DFT results

crystal; case; theory; remark; result
isolated neutral Se–Mo diatomic system; lowest-energy state found, separate α and β spatial orbitals; scalar-relativistic r²SCAN; -; "N_α − N_β at R = 0.8 Å 0.00; N_α − N_β at R = 0.9 Å 0.00; N_α − N_β at R = 1 Å 0.00; N_α − N_β at R = 1.1 Å 0.00; N_α − N_β at R = 1.3 Å 2; N_α − N_β at R = 1.8 Å 4"
an isolated pair of neutral Sc and Re atoms; lowest electronic state found, spin-unrestricted; scalar-relativistic r²SCAN; -; "N_α − N_β at R = 0.3 Å 2; N_α − N_β at R = 0.35 Å 0.00; N_α − N_β at R = 0.4 Å 0.00; N_α − N_β at R = 0.45 Å 0.00; N_α − N_β at R = 0.5 Å 0.00; N_α − N_β at R = 0.6 Å 0.00"
isolated neutral N–Y diatomic system; lowest-energy state found, separate α and β spatial orbitals; scalar-relativistic Hartree-Fock; unlike r2SCAN's; "N_α − N_β at R = 0.8 Å 0.00; N_α − N_β at R = 0.9 Å 2; N_α − N_β at R = 1 Å 2; N_α − N_β at R = 1.5 Å 2"
an isolated pair of neutral V and Mn atoms; lowest electronic state found, spin-unrestricted; scalar-relativistic MP2; "less sure, as one determinant describes the pair poorly; unlike r2SCAN's"; N_α − N_β at R = 1.4 Å 2
isolated neutral Rh–In diatomic system; lowest-energy state found, separate α and β spatial orbitals; scalar-relativistic Hartree-Fock; unlike r2SCAN's; "N_α − N_β at R = 0.45 Å 6; N_α − N_β at R = 1.3 Å 2; N_α − N_β at R = 1.5 Å 2; N_α − N_β at R = 1.8 Å 2; N_α − N_β at R = 2 Å 2"
isolated neutral Rb–Pb diatomic system; lowest-energy state found, separate α and β spatial orbitals; scalar-relativistic Hartree-Fock; unlike r2SCAN's; "N_α − N_β at R = 0.35 Å 3; N_α − N_β at R = 0.6 Å 3; N_α − N_β at R = 2.2 Å 3"
an isolated pair of neutral Ru and Pt atoms; lowest electronic state found, spin-unrestricted; scalar-relativistic r²SCAN; spin-contaminated, so the true ground state's may differ; "N_α − N_β at R = 0.45 Å 2; N_α − N_β at R = 0.7 Å 2"
an isolated pair of neutral Ag and Pb atoms; lowest electronic state found, spin-unrestricted; scalar-relativistic r²SCAN; -; "N_α − N_β at R = 1.6 Å 3; N_α − N_β at R = 1.8 Å 1; N_α − N_β at R = 2 Å 1; N_α − N_β at R = 2.2 Å 1; N_α − N_β at R = 2.4 Å 1"
an isolated pair of neutral Tc and Pt atoms; lowest electronic state found, spin-unrestricted; scalar-relativistic LDA; unlike r2SCAN's; N_α − N_β at R = 1.1 Å 1
isolated neutral S–Ir diatomic system; lowest-energy state found, separate α and β spatial orbitals; scalar-relativistic MP2; unlike r2SCAN's; N_α − N_β at R = 1.8 Å 1
isolated neutral Rh–Te diatomic system; lowest-energy state found, separate α and β spatial orbitals; scalar-relativistic PBE0; unlike r2SCAN's; "N_α − N_β at R = 0.5 Å 3; N_α − N_β at R = 1.5 Å 3"
isolated neutral He–Au diatomic system; lowest-energy state found, separate α and β spatial orbitals; scalar-relativistic r²SCAN; -; "N_α − N_β at R = 0.35 Å 1; N_α − N_β at R = 0.4 Å 1; N_α − N_β at R = 0.45 Å 1; N_α − N_β at R = 0.5 Å 1; N_α − N_β at R = 0.6 Å 1; N_α − N_β at R = 0.7 Å 1"
isolated neutral Cl–Ca diatomic system; lowest-energy state found, separate α and β spatial orbitals; scalar-relativistic LDA; unlike r2SCAN's; N_α − N_β at R = 1 Å 1
isolated neutral Ar–Br diatomic system; lowest-energy state found, separate α and β spatial orbitals; scalar-relativistic r²SCAN; -; "N_α − N_β at R = 0.5 Å 3; N_α − N_β at R = 0.6 Å 3; N_α − N_β at R = 0.7 Å 3; N_α − N_β at R = 0.8 Å 1; N_α − N_β at R = 0.9 Å 1; N_α − N_β at R = 1 Å 1"
isolated neutral Sn–Bi diatomic system; lowest-energy state found, separate α and β spatial orbitals; scalar-relativistic r²SCAN; -; "N_α − N_β at R = 0.4 Å 3; N_α − N_β at R = 0.45 Å 3; N_α − N_β at R = 0.5 Å 1; N_α − N_β at R = 0.6 Å 3; N_α − N_β at R = 0.7 Å 3; N_α − N_β at R = 0.8 Å 3"
isolated neutral Zn–Xe diatomic system; lowest-energy state found, separate α and β spatial orbitals; scalar-relativistic r²SCAN; -; "N_α − N_β at R = 0.8 Å 0.00; N_α − N_β at R = 0.9 Å 0.00; N_α − N_β at R = 1 Å 0.00; N_α − N_β at R = 1.1 Å 0.00; N_α − N_β at R = 1.2 Å 0.00; N_α − N_β at R = 1.3 Å 0.00"
an isolated pair of neutral Cr and Tl atoms; lowest electronic state found, spin-unrestricted; scalar-relativistic ωB97M-V; unlike r2SCAN's; "N_α − N_β at R = 1.1 Å 1; N_α − N_β at R = 1.2 Å 3; N_α − N_β at R = 1.6 Å 3"
isolated neutral Ga–I diatomic system; lowest-energy state found, separate α and β spatial orbitals; scalar-relativistic r²SCAN; -; "N_α − N_β at R = 0.8 Å 0.00; N_α − N_β at R = 0.9 Å 0.00; N_α − N_β at R = 1 Å 0.00; N_α − N_β at R = 1.1 Å 0.00; N_α − N_β at R = 1.2 Å 0.00; N_α − N_β at R = 1.3 Å 0.00"
isolated neutral Sn–Pt diatomic system; lowest-energy state found, separate α and β spatial orbitals; scalar-relativistic MP2; unlike r2SCAN's; N_α − N_β at R = 1.4 Å 0.00
an isolated pair of neutral Mo and Pt atoms; lowest electronic state found, spin-unrestricted; scalar-relativistic r²SCAN; -; "N_α − N_β at R = 1.4 Å 2; N_α − N_β at R = 1.5 Å 2; N_α − N_β at R = 1.6 Å 2; N_α − N_β at R = 1.8 Å 4; N_α − N_β at R = 2 Å 4; N_α − N_β at R = 2.2 Å 4"
isolated neutral Ne–Bi diatomic system; lowest-energy state found, separate α and β spatial orbitals; scalar-relativistic r²SCAN; -; "N_α − N_β at R = 0.6 Å 1; N_α − N_β at R = 0.7 Å 1; N_α − N_β at R = 0.8 Å 1; N_α − N_β at R = 0.9 Å 1; N_α − N_β at R = 1 Å 1; N_α − N_β at R = 1.1 Å 1"
isolated neutral He–Ca diatomic system; lowest-energy state found, separate α and β spatial orbitals; scalar-relativistic Hartree-Fock; unlike r2SCAN's; "N_α − N_β at R = 0.05 Å 2; N_α − N_β at R = 0.15 Å 0.00; N_α − N_β at R = 0.2 Å 0.00; N_α − N_β at R = 0.25 Å 0.00; N_α − N_β at R = 0.3 Å 0.00; N_α − N_β at R = 0.35 Å 0.00"
isolated neutral Tc–Lu diatomic system; lowest-energy state found, separate α and β spatial orbitals; scalar-relativistic CCSD(T); unlike r2SCAN's; N_α − N_β at R = 0.4 Å 2
isolated neutral H–Kr diatomic system; lowest-energy state found, separate α and β spatial orbitals; scalar-relativistic r²SCAN; -; "N_α − N_β at R = 1.2 Å 1; N_α − N_β at R = 1.3 Å 1; N_α − N_β at R = 1.4 Å 1; N_α − N_β at R = 1.5 Å 1; N_α − N_β at R = 1.6 Å 1; N_α − N_β at R = 1.8 Å 1"